With hybrid DFT (HSE06), we obtain for a neutral Ge-on-Ti antisite (site 1 of 3) in monoclinic Ti<sub>3</sub>GeO<sub>8</sub> (P2, no. 3) (24-atom cell, from the pure elements) an E<sub>form</sub> of 4.7 eV.
Calculations on a neutral Pd vacancy (site 3 of 3) in Fe4PtPd3 (Pmma) (32-atom cell, from the pure elements) with DFT-PBEsol yield an E<sub>form</sub> of 2.1 eV.
Calculations on a neutral Tl monovacancy in tetragonal TlIO<sub>4</sub> (I4<sub>1</sub>/a, no. 88) (24-atom cell, from the pure elements) with hybrid DFT (HSE06) (remark: doubtful: it includes the strain energy of another functional's geometry) yield an E<sub>form</sub> of 4.1 eV.
With DFT-PBEsol, we obtain for a neutral In monovacancy in cubic In<sub>2</sub>PtLi (Fm-3m, no. 225) (32-atom cell, from the pure elements) (remark: doubtful) an E<sub>form</sub> of 0.5 eV.
Calculations on a neutral As monovacancy in trigonal Hf<sub>6</sub>GeAs<sub>2</sub> (P31m, no. 157) (27-atom cell, from the pure elements) with WC (remark: doubtful: it includes the strain energy of another functional's geometry) yield an E<sub>form</sub> of 4.2 eV.
Calculations on a neutral Rh monovacancy (site 3 of 3) in triclinic Rh<sub>3</sub>Ir<sub>2</sub> (P-1, no. 2) (30-atom cell, Rh-rich) with DFT-PBEsol (remark: doubtful: it relaxed to a cell whose proportions differ from the given one's by over 8%) yield an E<sub>form</sub> of 2.1 eV.
Calculations on a neutral Sn-on-In antisite in tetragonal Sn<sub>2</sub>InSe<sub>4</sub> (I-42d, no. 122) (28-atom cell, from the pure elements) with MACE-MPA-0 (machine-learned potential) (remark: doubtful) yield an E<sub>form</sub> of 0.5 eV.
With DFT-PBEsol, we obtain for a neutral N interstitial in tetragonal Al<sub>2</sub>AgTi (I-4m2, no. 119) (36-atom cell, from the pure elements) an E<sub>form</sub> of -1.7 eV.
With PET-OMAD-S (machine-learned potential), we obtain for a neutral Rh vacancy (13-fold site) in LaRh6In5 (Cmmm) (36-atom cell, from the pure elements) an E<sub>form</sub> of 0.4 eV.
With DFT (LDA), we obtain for a neutral Sn-on-Ag antisite (12-fold site) in Ag5InSn (P4/mmm) (28-atom cell, from the pure elements) (remark: doubtful: it includes the strain energy of another functional's geometry) an E<sub>form</sub> of 0.2 eV.
Calculations on a neutral Cu monovacancy (site 2 of 3) in orthorhombic Al<sub>6</sub>Cu<sub>5</sub>Ni (Cmmm, no. 65) (36-atom cell, from the pure elements) with DFT (r2SCAN) yield an E<sub>form</sub> of 0.1 eV.
With DFT (r2SCAN), we obtain for a neutral Al-on-N antisite (site 2 of 2) in hexagonal AlZr<sub>4</sub>N<sub>3</sub> (P6<sub>3</sub>/mmc, no. 194) (48-atom cell, from the pure elements) an E<sub>form</sub> of 7.1 eV.